Calculated properties

Calculations on tetragonal AuBa2In3Sn4 (P-4m2, no. 115) with r2SCAN yield a states at Fermi level with spin-orbit coupling of 0.32 per eV per atom.